When the reaction cyclo[CCCHCHCHCH]* → cyclo[CCCCHCHCH]* + H* on Al-terminated Al3Ti(110) is calculated with harmonic transition-state theory on RPBE//rev-vdW-DF2, the log10 of the rate constant of the forward reaction in s⁻¹ at 200 °C is -4.6, the log10 of the rate constant of the forward reaction in s⁻¹ at 300 °C is -1.5, the log10 of the rate constant of the forward reaction in s⁻¹ at 400 °C is 0.6 and the common logarithm of the rate constant of the back reaction in s⁻¹ per site, at 300 °C and unit coverages is 3.2.
We ran r2SCAN on Pd at the Si position (PdSi) in alpha-quartz SiO2 (#154) (remark: this charge state isn't settled) and found that its Pd–O nearest-neighbour bond length for charge +1 is 1.86 Å, its off-center distance of the Pd dopant, charge state +1 is 0.17 Å, its Pd–O nearest-neighbour bond length for charge -2 is 2.04 Å and its off-center distance of the Pd dopant, charge state -2 is 0.64 Å.